First-principles data

[r²SCAN-D4//ωB97X-D3(BJ)] gas-phase dissociative electron attachment e⁻ + InH2(NMe2) → InH2⁻ + NMe2 (remark: not checked against measurements): 0 K thermochemical threshold energy = 1.16 eV
[r2SCAN] Ge vacancy near the interface of coherently strained Si0.75Ge0.25 on a Si(001) substrate, 4.9 Å into the Si0.75Ge0.25 from interface 1, at a site bonded to 1 Ge + 3 Si, Fermi level at the VBM of Si0.75Ge0.25, against Ge (remark: one site in one model; not checked against measurements): ΔEf, charge state +2 = 4.06 eV, ΔEf, charge state +1 = 3.78 eV, ΔEf, charge state 0 = 3.55 eV, ΔEf, charge state -1 = 3.84 eV, ΔEf, charge state -2 = 4.35 eV
[ωB97M-V//ωB97X-D3(BJ)] ion-pair production in the gas phase (e + TiClI → TiI⁺ + Cl⁻ + e) (remark: not checked against measurements): 0 K thermochemical threshold energy = 8.24 eV
[harmonic transition-state theory on RPBE//rev-vdW-DF2] the reaction CHC(CH)N* → CHCCH* + N* on Mo(111): base-10 logarithm of the forward reaction rate constant in s⁻¹ at 200 °C = 6.6, base-10 logarithm of the forward reaction rate constant in s⁻¹ at 300 °C = 7.8, base-10 logarithm of the forward reaction rate constant in s⁻¹ at 400 °C = 8.7, log10 of the site-normalized backward rate constant in s⁻¹ at unit coverages, 300 °C = 1.7
[r²SCAN+rVV10] OH-terminated α-Al2O3(1-102) with terminal and bridging OH densities of 4.1 and 4.1 nm⁻², respectively, surface O atom (bonded to H and Al; accepting an H bond from O; level with the surface's top heavy atom; one of 5 alike): interatomic distance between bonded O and H atoms = 0.96 Å, interatomic distance between bonded O and Al atoms = 1.79 Å, H···acceptor distance of the hydrogen bond accepted from O = 1.65 Å
[r²SCAN+rVV10] α-cristobalite SiO2(101) with an F coverage of 4.9 nm⁻², ligand transfer F* + Hhfac → hfac* + HF, which hands hfac to a top Si atom (originally bonded to 3 O and 1 F), 1.63 nm^2 surface supercell: zero-point correction to the activation barrier from the adsorbed state = -0.08 eV, ZPE correction to the transition-state energy (vs. separated reactants) = -0.06 eV, change in zero-point energy on adsorption, before reaction = 0.02 eV, reaction ZPE change, ΔZPE_rxn (separated products minus separated reactants) = -0.10 eV
[rev-vdW-DF2//r²SCAN+rVV10] amorphous Si3N4 with 4.3 NH2 and 4.3 NH per nm², reaction N-H* + Ru(tmm)(CO)3 → N-Ru(CO)3(tmm·H)* (Ru(tmm)(CO)3 = tricarbonyl(trimethylenemethane)ruthenium) at a full inhibitor layer of acetic acid (bound by AcOH + NH2* → C2H3O2* + NH3; 4.3 per nm²), less one molecule per cell,, 1.16 nm² cell (remark: not checked against measurements; from a constrained structure, not a true saddle; its edge-sharing tetrahedra may be unusually reactive; one patch of a glass that a learned potential made; the slab has a lower form; the true top may be higher): transition-state energy referenced to the reactants at infinite separation = 0.95 eV, transition-state energy relative to the adsorbed state = 1.49 eV, increase in TS energy caused by the inhibitor, relative to the uninhibited surface, each at its best site = 0.56 eV
[ωB97M-V/SMD//B3LYP-D4] aqueous cleavage of the Ge-Ge bond of GeH3-GeH3 (a cluster model of germanium) by water, direct pathway with no adduct intermediate, in pure water, 3 extra water molecules treated explicitly (remark: this method missed its lab check): electronic energy change on forming the reactant complex from the isolated reactants = -18.7 kJ mol⁻¹, electronic energy change from the separated reactants to the intermediate in which the bond is broken and the central atom bears a new group = 124.2 kJ mol⁻¹, relative electronic energy of TS2 (H transfer, separated reactants as zero) = 124.7 kJ mol⁻¹, electronic energy ΔE of the product complex referenced to the free reactants = 0.2 kJ mol⁻¹
[LAK on r²SCAN geometries] reduced-density amorphous InGaZnO4 (ρ = 5.24 g cm⁻³), In atom (bonded to 4 O and 1 H; to 6 O without the defect; 1.87 Å from the defect) at interstitial H (charge -1; as H on metal; nearest metals In at 1.8 Å, In at 1.9 Å, Zn at 2.8 Å, Zn at 3.0 Å and Zn at 3.3 Å) (remark: such values missed their lab check, which had only other elements; a learned potential made the glass; usually not the lowest form at this charge; includes a lasting rearrangement of the glass): ¹¹⁵In C_Q = 200 MHz
[transition-state theory on r²SCAN-D4//PBE0-D3(BJ)] gas-phase reaction Ti(MeCp)(NMe2)3 → Ti(MeCp)H(NMe2)2 + MeN=CH2 (remark: not checked against measurements): log10 of the high-pressure-limit rate constant in s⁻¹ at 200 °C = -10.9, log10 of the high-pressure-limit rate constant in s⁻¹ at 300 °C = -6.8, log10 of the high-pressure-limit rate constant in s⁻¹ at 400 °C = -3.9
[RPBE//rev-vdW-DF2] the reaction CH3N(CH)CH2CH2N(CH2)CH3* → CH3N(C)CH2CH2N(CH2)CH3* + H* on Al/Co-terminated CoAl(110): forward activation barrier from the adsorbed reactant = 0.12 eV
[r²SCAN+rVV10] Ru(0001) (clean surface), reaction AlMe3 → C3H8Al* + H* (by C-H scission; AlMe3 = trimethylaluminium) at a full inhibitor layer of butanethiol (bound by BuSH → C4H9S* + ½ H2; 5.7 per nm²), less one molecule per cell,, simulation cell cross-section 1.57 nm² (remark: not checked against measurements; other bonds change too): adsorbed-product state energy with respect to the isolated reactants = -1.69 eV
[HSE06 on r²SCAN geometries] amorphous In-Ga-Zn oxide (In:Ga:Zn = 3:2:1), In atom (bonded to 5 O; to 4 O without the defect; 3.53 Å from the defect) at interstitial H (charge -1; as H on metal; nearest metals Ga at 1.6 Å, In at 2.5 Å, In at 2.7 Å, Ga at 3.2 Å and Ga at 3.3 Å) (remark: such values missed their lab check, which had only other elements; a learned potential made the glass; usually not the lowest form at this charge; includes a lasting rearrangement of the glass): ¹¹⁵In C_Q = 439 MHz
[HSE06 on r²SCAN+rVV10 geometries] GaN:Mg,Nb (25 and 12.5 cat%, respectively), layered hexagonal structure with the layers fixed flat, σ = 0, single SQS configuration, Ga30Mg12Nb6N48 (remark: this method missed its lab check): theoretical Eg (counting any defect levels) = 1.96 eV
[HSE06 on r²SCAN+rVV10 geometries] 5-layer stack of WS2 in AbA CaC BcB CbC BaB stacking, stacking sequence read from the bottom up, capital letters denote anions (remark: not checked against measurements): electrostatic potential offset of layer 2 relative to layer 1 (averaged over each layer's atoms, layers labelled from the bottom) = 54.8 mV, electrostatic potential offset of layer 3 relative to layer 2 (averaged over each layer's atoms, layers labelled from the bottom) = 49.3 mV, electrostatic potential offset of layer 4 relative to layer 3 (averaged over each layer's atoms, layers labelled from the bottom) = -0.2 mV, electrostatic potential offset of layer 5 relative to layer 4 (averaged over each layer's atoms, layers labelled from the bottom) = -54.2 mV
[r²SCAN + defect scattering theory] tetragonal Al3Ru2 (I4/mmm), Cu_{Ru} (remark: not checked against measurements): Δρ0,avg/c in the dilute limit = 17.6 μΩ cm per at.%, specific residual resistivity along the a axis (dilute limit) = 10.3 μΩ cm per at.%, c-axis residual resistivity per atomic percent in the dilute limit = 32.2 μΩ cm per at.%
[HSE06 on r²SCAN geometries] amorphous 2:1:1 indium-gallium-zinc oxide, In atom (bonded to 5 O; 2.94 Å from the defect) at an O vacancy holding two H (charge +2; as one H on metal and a hydroxyl; the missing O was bonded to 2 Ga and 1 Zn; nearest metals Ga at 1.8 Å, Ga at 1.9 Å, Zn at 2.1 Å, Ga at 2.5 Å and Ga at 3.7 Å) (remark: such values missed their lab check, which had only other elements; a learned potential made the glass): ¹¹⁵In C_Q = 215 MHz
[DD-PBE0] N on O's site in amorphous Ga-Zn oxide (Ga:Zn = 5:1), at an O site originally bonded to Ga at 1.83 Å, Ga at 1.84 Å, Ga at 1.92 Å (remark: a learned potential made the glass; not checked against measurements, and a related check on crystals missed; one site in one model): Ec − ε(+1/-1) = 2.59 eV, ε(+1/-1) − Ev = 2.09 eV
[HSE06 on r²SCAN geometries] amorphous In-Ga-Zn oxide (In:Ga:Zn = 5:1:3), O atom (bonded to 1 In, 1 Ga and 2 Zn; 3.08 Å from the defect) at an O vacancy holding one H (charge -1; as H on metal; the missing O was bonded to 1 Ga and 2 Zn; nearest metals Zn at 2.0 Å, Zn at 2.0 Å, Ga at 2.1 Å, In at 2.6 Å and Ga at 3.3 Å) (remark: such values missed their lab check; a learned potential made the glass; metals trap two of the electrons, and in HSE06 such forms are almost never as stable as charge +1): ¹⁷O quadrupole coupling C_Q (eQV_zz/h) = -4.66 MHz
[PBEsol on r²SCAN+rVV10 geometries] a free-standing (010) film of 6 cation layers cut from polar orthorhombic (Pca21) HfO2, polar axis c, 1×2 cell, bare (remark: not checked against measurements): γ_surf (mean of both faces) = 1.92 J/m^2, energy above the bulk monoclinic (P21/c) polymorph = 584.4 meV per cation, polymorph energy of the bulk from which the slab was cut, measured from the monoclinic (P21/c) bulk = 60.0 meV per cation, vacuum-level difference ΔE_vac between the two sides (absolute value) = 0.00 eV
[r²SCAN-D4/SMD//B3LYP-D4 with no outer waters] the aqueous conversion of [Cu(NCS)(H2O)5]⁺ (octahedral, doublet, ligand bound by 1 N) to [Cu(NCS)(H2O)4]⁺ (square pyramidal, doublet, ligand bound by 1 N), balanced by liquid water; ligand, in any protonation state: thiocyanate (remark: not checked against measurements): standard-state Gibbs free energy change (25 °C) = 3.7 kJ mol⁻¹
[ωB97M-V/SMD//B3LYP-D4] the aqueous oxidation of the Ge-Si bond of GeH2(OH)-SiH3 (a cluster model of SiGe) by peracetic acid, 3 further explicit waters, etchant at 1 mol/L, multistep oxidation (remark: this method missed its lab check; ωB97M-V's barriers for Ge and SiGe are far above those from measured etch rates): gas-phase electronic component of the free-energy barrier at 25 °C = 10.6 kJ mol⁻¹, contribution of implicit solvation to the free energy of activation at 25 °C = 13.1 kJ mol⁻¹, ΔZPE term of the free-energy barrier ΔG‡ at 25 °C = 3.0 kJ mol⁻¹, thermal enthalpy correction to ΔG‡ (excluding ZPE) at 25 °C = -0.9 kJ mol⁻¹, −TΔS contribution to ΔG‡ at 25 °C = 53.6 kJ mol⁻¹
[HSE06 on r²SCAN+rVV10 geometries] freestanding ZrO2 membrane with (001) faces and 2 cation layers, derived from the monoclinic P21/c polymorph, before adsorption (remark: not checked against measurements; it may have no barrier to the lower form; only metastable): γ_surf (mean of both faces) = 1.70 J/m^2, energy above the bulk monoclinic (P21/c) polymorph = 1421.9 meV per cation, vacuum-level difference ΔE_vac between the two sides (absolute value) = 0.01 eV
[ωB97M-V//ωB97X-D3(BJ)] electron-attachment-induced cleavage of vapor-phase RuF3 into neutral RuF2 and the atomic fluorine anion (remark: not checked against measurements): 0 K thermochemical threshold energy = -0.14 eV
[PBEsol on HSE06 geometries] diamond cubic Si (Fd-3m), C on Si's site next to N on Si's site, charge 0, spin 1/2, about C3v symmetry, nucleus: Si with 1 C at 1.90 Å and 3 Si at 2.38 to 2.41 Å, 1.9 Å from the atom with the most spin, mean of 3 alike (remark: sensitive to the k-mesh; rough, as it's sensitive to the k-mesh; the isotropic part lacks core polarization): isotropic hyperfine interaction with the ²⁹Si nucleus = 7.98 MHz, ²⁹Si dipolar hyperfine coupling T (A∥ = a_iso + 2T) = -0.52 MHz
[r²SCAN+rVV10] zero-bias junction of w-Ga0.67Sc0.33N(0001) with N-terminated TiN(111) on both sides, 8 cation layers, ordered alloy whose minority cations form zigzag chains, rocksalt TiN pseudomorphic to the film, single ferroelectric domain, abrupt junctions (remark: not checked against measurements): internal electric field along the film normal (positive along the polarization) = -3.4 MV/cm
[rev-vdW-DF2//r²SCAN+rVV10] GaN(11-20) surface without adsorbates, reaction NH3(g) → NH2* + H* (dissociative adsorption; NH2 goes to the Ga atom and H to the N atom) at two bonded surface atoms (bare Ga and bare N), periodic surface cell, 1.14 nm² (remark: r2SCAN+rVV10 missed its lab check on barriers): forward reaction barrier from the adsorbed state = 1.36 eV, apparent barrier referenced to separated reactants = -0.26 eV, reverse reaction barrier = 0.95 eV
[r²SCAN+rVV10//rev-vdW-DF2] SiH3CH3 adsorbed on Si/Ti-terminated Ti5Si3(0001) (remark: the same calculation in rev-vdW-DF2 missed its lab check on binding energies; run without spin, with rev-vdW-DF2's change with spin added; the program warned about an electronic state): ΔG of adsorption at 200 °C and a pressure of 10 Pa, harmonic adsorbate model = -1.40 eV, ΔG of adsorption at 300 °C and a pressure of 10 Pa, harmonic adsorbate model = -1.14 eV, ΔG of adsorption at 400 °C and a pressure of 10 Pa, harmonic adsorbate model = -0.88 eV
[r²SCAN+rVV10//rev-vdW-DF2] CHNH2(a) → CHNH(a) + H(a) on the Cu(111) facet (remark: not checked against measurements): reaction energy relative to isolated adsorbed species, without coadsorbate interactions = -0.12 eV
[r²SCAN on r²SCAN+rVV10 geometries] bare CoSi2(111) slab whose topmost trilayer is Si–Co–Si, N atom (bonded to 2 C and Ta; N-C 1.45 to 1.46 Å, N-Ta 1.98 Å) of intact adsorbed Ta(NMe2)5, adsorbate coverage of 0.91 per nm² (remark: at best metastable, as a reacted form is lower): ground-state Bader charge of N = -1.25 e
[LDA] Pca2₁ Hf0.5Zr0.5O2 with 6.25% Ca on cation sites, compensated by vacancies on 3.12% of O sites, (001)-oriented film, ε = -2% (biaxial), one Hf15Zr15Ca2O62 special quasirandom structure, monodomain, x1 along the long cell axis, x3 along P referenced to fluorite (remark: not checked against measurements): piezoelectric constant e33 = -0.72 C/m2, piezoelectric constant e31 = 1.24 C/m2, piezoelectric constant e32 = -1.99 C/m2, piezoelectric constant e15 = 0.34 C/m2, piezoelectric constant e24 = 0.90 C/m2
[HSEsol] diamond-cubic Ge (Fd-3m), Co on Ge's site, in its lowest form at each charge: ε(0/-1) − Ev = 0.11 eV, pressure derivative of the (0/-1) level position above the valence-band maximum = 7 meV/GPa, pressure coefficient of the (0/-1) transition level relative to the conduction band, as depth below the CBM = 42 meV/GPa; vs observed: Ge (Fd-3m): defect level above the valence band 0.48 eV (for Co, acceptor)